DFT results

[PET-MAD-S 1.6 (machine-learned potential)] BaSnCl4 (P4/mmm, #123): lowest zone-centre optic mode frequency (negative when imaginary) = -69.21 cm⁻¹
[rVV10] GaB5N4P2 (P-6m2, #187): lowest zone-centre optic mode frequency (negative when imaginary) = -211.4 cm⁻¹